DFT results

compound, space group, system, method, remark, W_sep(with S) − W_sep(pure) per S atom for rigid cleavage [eV], "peak cohesive stress in unrelaxed cleavage, approximated by the stress at r2SCAN's peak-stress opening [GPa]", "relative change in maximum cleavage stress with respect to the pristine crystal, estimated at the separation where the r²SCAN traction peaks [%]"
Ru, No. 194, "decohesion at a (0001) layer of sulfur atoms substituting for ruthenium, 3.95 S per nm² or 1 per 4 primitive cells of the plane, neutral cell, cut between atomic planes 2.13 Å apart", RPBE on rescaled r2SCAN geometries, not checked against measurements, -2.22, 25.9, -25.7